Calculated properties

In2ZrF6(110) slab (C2/m, monoclinic), In-terminated, with F beneath, from the bulk band edges
functional: r²SCAN+rVV10
VBM depth below vacuum: 5.57 eV

cubic Laves phase ScAl2(110) slab, ScAl-terminated, with Al beneath and, on the other side, Al-terminated, with ScAl beneath
functional: DFT-r2SCAN
average surface energy of the two slab faces: 1.56 J/m2
average isotropic surface stress (positive = tensile): 1.2 N/m

Mg4Pt15Sb (P4/mmm), neutral Mg vacancy, site 2g at 0 0 0.4, Mg-rich
functional: DFT-r2SCAN
formation energy before relaxation: 3.42 eV
ΔM_net: 0.0 Bohr magnetons

karrooite (MgTi2O5) (Cmcm), Li on Mg's site
functional: DFT-HSE06
(+1/-1) charge transition level above the VBM: 1.02 eV
(+1/-1) charge transition level below the CBM: 3.47 eV

low-temperature La2WO6(100) slab, terminated by a half-occupied layer of La4O2, with 4 O beneath
functional: DFT-r2SCAN
surface relaxation Δz of the outer O atoms (relative to the slab center, outward positive): 0.10 angstrom

Cu2CdSiSe4 (Pmn21, orthorhombic), Li_Cd defect, in the growth environment that most promotes this defect
functional: r²SCAN with HSE06 band edges
defect formation energy ΔH_D,q (q = 0, E_F = E_V): 0.71 eV
defect formation energy ΔH_D,q (q = -1, E_F = E_V): 0.78 eV

ScFeC2 (P4/nmm), (001) surface, ending in ScC over C
functional: DFT-r2SCAN
magnetization integrated within the sphere around each topmost Fe atom: 1.98 Bohr magnetons

Fe3Ir(110) slab (Fm-3m, cubic), Fe3Ir-terminated, with Fe3Ir beneath
functional: DFT-r2SCAN
surface relaxation Δz of the outer Fe atoms (relative to the slab center, outward positive): 0.02 angstrom
surface relaxation Δz of the outer Ir atoms (relative to the slab center, outward positive): -0.09 angstrom

TaNbO4(110) slab (C2/m, monoclinic), O-terminated, with O and Ta beneath
functional: DFT-r2SCAN
surface formation energy: 1.12 J/m2

YPdAu2(010) slab (Pmmn, orthorhombic), terminated by a half-occupied layer of Au, with YPd beneath
functional: DFT-r2SCAN
work function φ: 4.27 eV

Ag2BeSiSe4 (I-4, tetragonal), electron trapped by its own lattice distortion
functional: DFT-r2SCAN
remark: no self-trapped carrier was found
energy gain of the trapped state over the delocalized state: 0.00 eV

B3 beryllium sulphide, O_S defect, in the growth environment that most promotes this defect
functional: r²SCAN with HSE06 band edges
formation energy for E_F in the middle of the band gap: 1.80 eV

HgCdTe2(30-1) slab (Cm, monoclinic), terminated by a half-occupied layer of HgCdTe2, with HgCdTe2 beneath, from the bulk band edges
functional: DFT-HSE06
VBM depth below vacuum: 5.59 eV

CrB-type CaSi (Cmcm), (010) surface, ending in Ca over Si
functional: DFT-r2SCAN
surface formation energy: 0.55 J/m2

La3GaO6 (Cmc21, orthorhombic), Cr_Ga defect
functional: r²SCAN with HSE06 band edges
acceptor ionization energy (0/-1): 4.01 eV
(0/-1) charge transition level below the CBM: 1.47 eV
(-1/-2) charge transition level above the VBM: 4.49 eV
(-1/-2) charge transition level below the CBM: 0.99 eV

Sr2Sn(OH)8 (P21/c), (001) surface, ending in half a plane of O4H2 over 2 H, from the bulk band edges
functional: DFT-r2SCAN
electron affinity χ: 1.84 eV

Ba3Au2In4(100) slab (C2/m, monoclinic), Ba-terminated, with 2 In beneath
functional: DFT-r2SCAN
work function φ: 2.50 eV

Sr6FeIr2O12(001) slab (C2/m, monoclinic), terminated by 3 O, with 3 Sr beneath
functional: DFT-r2SCAN
surface formation energy: 0.77 J/m2

SrSi6N8 (Imm2, orthorhombic), Vac_N defect, Wyckoff position 4c at (0.21, 0, 0.56), growth conditions giving the defect its lowest formation energy
functional: r²SCAN with HSE06 band edges
remark: further charges may be stable
defect formation energy ΔH_D,q (q = +2, E_F = E_V): -1.23 eV
defect formation energy ΔH_D,q (q = +1, E_F = E_V): -0.99 eV
defect formation energy ΔH_D,q (q = 0, E_F = E_V): 2.43 eV
defect formation energy ΔH_D,q (q = -1, E_F = E_V): 6.21 eV
defect formation energy ΔH_D,q (q = -2, E_F = E_V): 10.44 eV
defect formation energy ΔH_D,q (q = -3, E_F = E_V): 14.96 eV

Ge0.111Sn0.889 (Fd-3m), random alloy
functional: DFT-HSE06
calculated E_g (with SOC): 0.00 eV
calculated band gap bowing parameter: 1.73 eV

cubic indium sesquioxide, Zn_In–F_i complex
functional: DFT-HSE06
remark: Zn_In–F_i can rearrange into a lower defect; shallow levels aren't counted
q_min (most negative stable charge): -2 e

Ca3Ge2P4 (P21/c, monoclinic), Se_P defect, reduced coordinates (0.0, 0.56, 0.75), position 4e
functional: DD-RSH-CAM
(+1/0) charge transition level above the VBM: 1.43 eV
donor ionization energy (+1/0): 0.04 eV
acceptor ionization energy (0/-1): 1.46 eV
(0/-1) charge transition level below the CBM: 0.01 eV

Mg5Se4S (Immm, orthorhombic), Li_Mg defect, 2a site at (0, 0, 0)
functional: r²SCAN with HSE06 band edges
remark: further charges may be stable
acceptor ionization energy (0/-1): 0.04 eV
(0/-1) charge transition level below the CBM: 2.65 eV

Sb2Te2S (R-3m), Te vacancy, in the growth that favours it most
functional: r²SCAN+rVV10 with HSE06 band edges
remark: further charges may be stable
formation energy for E_F in the middle of the band gap: 1.24 eV

UPt4Au(110) slab (F-43m, cubic), terminated by 2 Pt, with UPt2Au beneath and, on the other side, UPt2Au-terminated, with 2 Pt beneath
functional: DFT-r2SCAN
average surface energy of the two slab faces: 1.71 J/m2
average isotropic surface stress (positive = tensile): 1.7 N/m

orthorhombic scandium tungstate, Zr_Sc defect
functional: r²SCAN with HSE06 band edges
remark: further charges may be stable
ZPL energy for hole capture by the 0 charge state: 4.91 eV
Franck–Condon relaxation energy on hole trapping by the 0 charge state: 0.39 eV
mean phonon energy E_ph for capture of a hole by the 0 charge state: 97 meV
lower bound on the Huang–Rhys factor S for hole capture in charge state 0: 4.0
classical activation energy for non-radiative capture of a hole by the defect with charge 0: 13.18 eV
emission maximum assuming radiative hole capture by a center of charge 0: 4.52 eV

TbPtSb (F-43m, cubic), Ge_Sb defect, in the growth environment that most promotes this defect
functional: r²SCAN with HSE06 band edges
formation energy for E_F in the middle of the band gap: 0.14 eV

MgHgCd2S4 (I-42m, tetragonal), N_S defect, in the growth environment that most promotes this defect
functional: r²SCAN+rVV10 with HSE06 band edges
formation energy for E_F in the middle of the band gap: 3.85 eV

Ga2TeS4 (I4/m, tetragonal), Br_S defect
functional: DD-RSH-CAM
(+1/-1) charge transition level above the VBM: 1.70 eV
(+1/-1) charge transition level below the CBM: 1.08 eV

BaMg4Ge3(100) slab (P4/mmm, tetragonal), BaMg2Ge-terminated, with Mg2Ge2 beneath and, on the other side, Mg2Ge2-terminated, with BaMg2Ge beneath
functional: DFT-r2SCAN
average surface energy of the two slab faces: 0.98 J/m2
average isotropic surface stress (positive = tensile): 0.5 N/m

Cd4TeSe3 (Pmm2, orthorhombic), Se_Cd defect, 1a site at (0, 0, 0)
functional: r²SCAN+rVV10 with HSE06 band edges
(+2/+1) charge transition level above the VBM: 0.03 eV
(+2/+1) charge transition level below the CBM: 1.26 eV
(+1/0) charge transition level above the VBM: 0.27 eV
donor ionization energy (+1/0): 1.02 eV

W1−xFex (x = 0.75) (Im-3m, cubic), random substitutional alloy
functional: DFT-r2SCAN
atomic volume: 12.7 Å³/atom